Computed values

* gas-phase reaction Al(CH3CH(CH2)CH3)2(dmap) → Al(dmap) + CH3CH(CH3)CH2CH2CH(CH3)CH3, dmap: 1-dimethylamino-2-propoxide: r²SCAN-D4//PBE0-D3(BJ) (remark: not checked against measurements) Δ_rH(298 K) 157.9 kJ mol⁻¹